{"formula": "reaction PtO(MeCp)* → Pt(MeCp)* + O* on Pt(111)", "xc": "harmonic transition-state theory on RPBE//rev-vdW-DF2", "300 °C reverse rate constant per site at unit coverages, log10(k/s⁻¹)": 1.9}
{"formula": "rutile SnO2", "sg": "P42/mnm", "case": "In on Sn's site next to N on O's site, charge +4, C1 symmetry, local vibrational mode: the highest of 4, mainly a stretch of O-N", "xc": "HSE06 at r2SCAN's lattice", "remark": "its lab check passed, but had no case like this", "harmonic frequency [cm-1]": 1383}
{"formula": "AlN(10-10), with one OH on each top Al and one H on each top N", "case": "band of the bend of OH bonded to Al and Hf (the higher in wavenumber of 2 such; one mode per cell) at the reacting site after the step O-H* + HfCl4 → O-HfCl3* + HCl, 0.9 nm² cell", "xc": "r2SCAN+rVV10", "remark": "not checked against measurements; the product may have lower forms", "IR intensity per cell from the dynamic dipole normal to the surface [km/mol]": 57}
{"formula": "alpha-quartz GeO2", "sg": "P3121", "case": "Al on Ge's site next to N on O's site, charge +1, spin 1/2, about C1 symmetry, nucleus: Ge with 4 O at 1.72 to 1.88 Å, 2.92 Å from the atom with the most spin", "xc": "r2SCAN on HSE06 geometries", "remark": "the isotropic part lacks core polarization", "a_iso(⁷³Ge) [MHz]": 5.80, "uniaxial part (A∥ − A_iso)/2 of the Ge-73 hyperfine tensor [MHz]": -0.29}
{"formula": "a-In–Ga–Zn–O with cation ratio In:Ga:Zn = 2:1:3", "case": "In atom (bonded to 5 O and 1 H; to 6 O without the defect; 2.31 Å from the defect) at an O vacancy holding one H (charge +1; as H on metal; the missing O was bonded to 3 In and 1 Zn; nearest metals In at 2.0 Å, Zn at 2.3 Å, In at 2.4 Å, In at 2.5 Å and Zn at 2.8 Å)", "xc": "DFT-r2SCAN", "remark": "not checked against measurements; a learned potential made the glass; without the cell's charged background, about 0.2 eV higher per unit of positive charge; with the core hole its sign may differ", "initial-state chemical shift of the In 1s binding energy from its mean in the defect-free film [eV]": -0.18, "change in the atom's initial-state In 1s binding energy on introducing the defect [eV]": 0.23}
{"formula": "free-OH-terminated a-SiO₂, reconstructed, then dosed with HF at 5.5 nm⁻²", "case": "recoil ejection of H from the surface, kick along the outward normal to the H atom and not to its ligands, which has 1 H-F bond to the surface or its ligands and lies 2.42 Å below the highest atom, 1.45 nm² cell at 0 K, one trajectory after a recoil of 6.378 eV, the departing fragment being the kicked atoms with any ligands that hung on them, less any that have broken away", "xc": "r2SCAN molecular dynamics", "remark": "a learned potential made the glass", "M_frag (atomic spheres) at 35.71 fs [μB]": 0.26}
{"formula": "4H-SiC", "case": "fluorine–vacancy complex (FC–VC), on the hexagonal site of C and the quasi-cubic site of C, net spin 0 μB at charge +1 and 1 μB at charge 0, in a metastable form at charge 0", "xc": "DD-r2SCAN", "remark": "it has rearranged away from the named sites; such values missed their lab check", "vertical PL energy, conduction band electron captured by the defect at q = +1 [eV]": 0.56, "vertical electron photoionization energy of the defect in charge state 0 [eV]": 1.55, "Eem^vert (h⁺ capture, initial q = 0) [eV]": 1.95, "vertical optical ionization energy, hole to the valence band, initial charge state +1 [eV]": 2.94}
{"formula": "amorphous Ga-Zn oxide (Ga:Zn = 5:1)", "case": "O atom (bonded to 2 Ga and 1 Zn; 3.98 Å from the defect) at interstitial H (charge +1; as a hydroxyl; nearest metals Ga at 2.3 Å, Zn at 2.3 Å, Ga at 2.7 Å, Ga at 3.0 Å and Ga at 3.6 Å)", "xc": "HSE06 on r2SCAN geometries", "remark": "such values missed their lab check; a learned potential made the glass", "¹⁷O quadrupolar coupling constant C_Q [MHz]": 5.82}
{"formula": "the aqueous oxidation of the In-N bond of InCl2(H2O)-NH2 (a cluster model of InN) by H2O2", "case": "3 further explicit waters, etchant at 1 mol/L, multistep oxidation", "xc": "ωB97M-V/SMD//B3LYP-D4", "remark": "this method missed its lab check; includes the metal's uptake of water; the metal may hold too few waters", "electronic energy of the reactant complex relative to the isolated reactants [kJ mol⁻¹]": -79.4, "electronic energy of the first transition state (In–O bond formation with hydrogen transfer) with respect to the isolated reactants [kJ mol⁻¹]": -25.5}
{"formula": "Pca2₁ ZrO₂ with 6.25% V on cation sites and 3.12% N on anion sites", "case": "stress-free, one quasi-random Zr30V2O62N2 cell", "xc": "r2SCAN+rVV10", "mean Born charge of vanadium [e]": 4.75, "mean Born charge of zirconium [e]": 5.41, "mean Born charge of oxygen [e]": -2.70, "mean Born charge of nitrogen [e]": -2.31}
{"formula": "vapor-phase elimination of atomic F from TaF₄(NiPr₂) to give TaF₃(NiPr₂)", "xc": "ωB97M-V//ωB97X-D3(BJ)", "remark": "not checked against measurements", "bond dissociation energy at 0 K [eV]": 6.01}
{"formula": "NbC", "sg": "Fm3̄m", "case": "interstitial rhodium (Rhᵢ)", "xc": "RPBE on r2SCAN geometries", "remark": "not checked against measurements; the ideal crystal is unstable in this method", "solution energy of Rh relative to bulk Rh [eV]": 6.75}